Calculations on an H atom (neighbours Ga at 1.60 Å (which has 3 O), In at 2.39 Å (5 O); nearest O at 2.83 and 2.85 Å) at an O vacancy holding two H (charge +2; as one H on metal and a hydroxyl; the missing O was bonded to 1 In, 1 Ga and 1 Zn; nearest metals Ga at 1.8 Å, In at 2.4 Å, Zn at 2.5 Å, Zn at 3.0 Å and Ga at 3.6 Å) in glassy InGaZnO₄ with LAK on r²SCAN geometries (remark: such values missed their lab check, which had only other elements; a learned potential made the glass) yield a ²H QCC (C_Q) of 0.069 MHz and a quadrupolar asymmetry of 0.12.